DFT results

With ωB97M-V//ωB97X-D3(BJ), we obtain for the gas-phase dissociative electron attachment e⁻ + GaBr3(PMe3) → GaBr3⁻ + PMe3 (remark: not checked against measurements) a thermochemical threshold energy at 0 K of -0.54 eV.
With B2GP-PLYP-D3(BJ)//ωB97X-D3(BJ), we obtain for the dissociative attachment process e + CrBr₃ → Br + CrBr₂⁻ in the gas phase (remark: not checked against measurements) a thermochemical threshold energy at 0 K of -0.49 eV.
With ωB97M-V//ωB97X-D3(BJ), we obtain for the gas-phase dissociative electron attachment e⁻ + TaF5(SMe2) → TaF5⁻ + Me2S (remark: not checked against measurements) a thermochemical threshold energy at 0 K of -0.20 eV.
With r2SCAN-D4//ωB97X-D3(BJ), we obtain for the ionizing collision of an electron with a free IrOBr molecule producing IrBr + O⁺ + 2e (remark: not checked against measurements) a thermochemical threshold energy at 0 K of 19.16 eV.
With ωB97M-V//ωB97X-D3(BJ), we obtain for the gas-phase dissociative ionization e⁻ + InH2Me → InH2⁺ + CH3 + 2 e⁻ (remark: not checked against measurements) a thermochemical threshold energy at 0 K of 9.41 eV.
With B2GP-PLYP-D3(BJ)//ωB97X-D3(BJ), we obtain for the gas-phase dissociative electron attachment e⁻ + SeEtCl → SeCl + C2H5⁻ (remark: not checked against measurements) a thermochemical threshold energy at 0 K of 2.89 eV.
Calculations on dissociative electron attachment to gas-phase GeH(OH)₃ forming OH⁻ and GeH(OH)₂ with PBE0-D3(BJ)//ωB97X-D3(BJ) (remark: not checked against measurements) yield a thermochemical threshold energy at 0 K of 2.76 eV.
With PBE0-D3(BJ)//ωB97X-D3(BJ), we obtain for the gas-phase dissociative electron attachment e⁻ + GeMe(vinyl) → Ge(vinyl)⁻ + CH3 (remark: not checked against measurements) a thermochemical threshold energy at 0 K of 1.58 eV.
Calculations on the gas-phase dissociative ionization e⁻ + IrHF → IrH⁺ + F + 2 e⁻ with r2SCAN-D4//ωB97X-D3(BJ) (remark: not checked against measurements; a ground state's spin is unsure) yield a thermochemical threshold energy at 0 K of 12.90 eV.
Calculations on the gas-phase dissociative ionization e⁻ + PH2(SMe) → PH2⁺ + SMe + 2 e⁻ with ωB97M-V//ωB97X-D3(BJ) (remark: not checked against measurements) yield a thermochemical threshold energy at 0 K of 12.43 eV.
Calculations on the gas-phase dissociative ionization e⁻ + NbF → Nb + F⁺ + 2 e⁻ with CCSD(T)//ωB97X-D3(BJ) (remark: not checked against measurements) yield a thermochemical threshold energy at 0 K of 23.23 eV.
Calculations on the gas-phase reaction e + Te(OH) → Te⁺ + OH + 2e with B2GP-PLYP-D3(BJ)//ωB97X-D3(BJ) (remark: not checked against measurements) yield a thermochemical threshold energy at 0 K of 11.47 eV.
Calculations on the gas-phase ion-pair formation e⁻ + C2HF3 → CF2=CH⁺ + F⁻ + e⁻ (parent molecule: trifluoroethylene) with CCSD(T)//ωB97X-D3(BJ) (remark: not checked against measurements; a ground state's spin is unsure) yield a thermochemical threshold energy at 0 K of 12.08 eV.
With CCSD(T)//ωB97X-D3(BJ), we obtain for the dissociative attachment process e + SiClBr₃ → Br + SiClBr₂⁻ in the gas phase (remark: not checked against measurements) a thermochemical threshold energy at 0 K of 0.73 eV.
With CCSD(T)//ωB97X-D3(BJ), we obtain for the reaction WO₂H₂(g) + e⁻ → W(O)H₂⁺(g) + O⁻(g) + e⁻ (remark: not checked against measurements; some of this molecule's thresholds have a large triples correction) a thermochemical threshold energy at 0 K of 14.44 eV.
Calculations on the gas-phase reaction e + Zr(NH₂) → Zr⁺ + NH₂ + 2e with r2SCAN-D4//ωB97X-D3(BJ) (remark: not checked against measurements; a ground state's spin is unsure; an atom's spin-orbit lowering may be too small) yield a thermochemical threshold energy at 0 K of 10.31 eV.